Calculated properties

When O₃ adsorbed on the Rh(111) surface precovered with 2.0 × 10^14 CH₂CHCH₂/cm² (A = 1.01 nm²) is calculated with r2SCAN+rVV10//rev-vdW-DF2 (remark: the same calculation in rev-vdW-DF2 missed its lab check on clean surfaces; a stray imaginary mode, so a lower structure may lie near; an adsorbed state may be short-lived; it may split as it lands; the slab's lower magnetic state isn't used), the energy of adsorption (negative = exothermic) is -3.32 eV.
We ran rev-vdW-DF2 on AlH₂(Me-amd) adsorbed on Al/Sc-terminated Al₃Sc(111) (Me-amd: N,N'-dimethylacetamidinate) (remark: this method missed its lab check; some starts fell apart, so it may be short-lived) and found that its energy of adsorption (negative = exothermic) is -1.47 eV and its ΔEf [Al(s), CH₄(g), NH₃(g), H₂(g) reference] is 2.63 eV.
We ran rev-vdW-DF2//r2SCAN+rVV10 on AlMe2Cl adsorbed on α-quartz SiO2(0001) with 9.7 geminal silanols per nm² (molecular adsorption, coverage 0.70 nm⁻²) (remark: the same calculation in r2SCAN+rVV10 missed its lab check; counts from the monomer, though the vapour can be largely dimers) and found that its adsorption energy, defined as E(adsorbate/surface) − E(surface) − E(free adsorbate) is -1.14 eV.
We ran RPA+rSE@PBEsol//r2SCAN+rVV10 on AlCl₃/Si(111):F, with each top-layer Si bonded to a single F (molecular adsorption, coverage 0.87 nm⁻²) (remark: not checked against measurements; an idealized termination; counts from the monomer, though the vapour can be largely dimers) and found that its adsorption energy, defined as E(adsorbate/surface) − E(surface) − E(free adsorbate) is -0.54 eV.
When the SiCl₂ adsorbate on Ru(0001) is calculated with r2SCAN+rVV10//rev-vdW-DF2 (remark: the same calculation in rev-vdW-DF2 missed its lab check), the energy of adsorption (negative = exothermic) is -3.90 eV and the formation energy relative to HCl(g), SiH₄(g) and H₂(g) is -3.82 eV.
We ran RPBE-D3//r2SCAN+rVV10 on RuCp2 adsorbed on fluorinated α-Al2O3(0001), with 15.3 bridging F per nm² (coverage 0.73 per nm², intact) (remark: not checked against measurements) and found that its adsorption energy, defined as E(adsorbate/surface) − E(surface) − E(free adsorbate) is -0.44 eV.
We ran HSE06-D3//r2SCAN+rVV10 on aniline adsorbed on fluorinated monoclinic HfO2(-111), with 18.3 F per nm² (molecular adsorption, coverage 0.76 nm⁻²) (remark: not checked against measurements; the surface is metastable, as it has a lower form; a bond of the surface opens) and found that its adsorption energy, defined as E(adsorbate/surface) − E(surface) − E(free adsorbate) is -1.77 eV.
When Mo((CH3)3CN)2(N(CH3)2)2 adsorbed on Mo(110) precovered with 4.6 NH per nm² (A = 1.75 nm²) is calculated with rev-vdW-DF2 (remark: this method missed its lab check on clean surfaces), the energy of adsorption (negative = exothermic) is -3.51 eV and the adsorption energy difference from the bare surface (positive if weaker) is 1.18 eV.
When SiMe3Cl adsorbed on amorphous Si2N2O with 1.7 NH2, 3.4 OH and 3.4 NH per nm² (molecular adsorption, coverage 0.85 nm⁻²) is calculated with ωB97M-V//r2SCAN+rVV10 (remark: not checked against measurements; one small patch, and a learned potential made the glass; the surface is metastable, as it has a lower form), the adsorption energy, defined as E(adsorbate/surface) − E(surface) − E(free adsorbate) is -0.62 eV.
When 1,3-dimethylimidazol-2-ylidene adsorbed on TiN(111), with a full layer of O in the places of the next N (coverage 1.08 per nm², intact) is calculated with vdW-DF2 (remark: not checked against measurements; an idealized termination; a bond of the surface opens), the adsorption energy, defined as E(adsorbate/surface) − E(surface) − E(free adsorbate) is -2.23 eV.
We ran rev-vdW-DF2 on surface-bound CH₃F on IrSi (011) in the b < a < c axis setting, Si-terminated (remark: this method missed its lab check) and found that its energy of adsorption (negative = exothermic) is -0.34 eV and its formation energy relative to CH₄(g), HF(g) and H₂(g) is 0.77 eV.
When imidazole adsorbed on β-Si3N4(0001) with 6.0 NH2 and 6.0 NH per nm² (molecular adsorption, coverage 0.67 nm⁻²) is calculated with rev-vdW-DF2//r2SCAN+rVV10 (remark: not checked against measurements), the adsorption energy, defined as E(adsorbate/surface) − E(surface) − E(free adsorbate) is -0.52 eV.
When adsorption system of MoO₂Cl₂ on hydroxylated ZrO₂(1̄11) (monoclinic phase), 4.5 bridging OH nm^-2 (molecular adsorption, coverage 0.75 nm⁻²) is calculated with HSE06-D3//r2SCAN+rVV10 (remark: not checked against measurements; a bond of the surface opens), the adsorption energy, defined as E(adsorbate/surface) − E(surface) − E(free adsorbate) is -2.87 eV.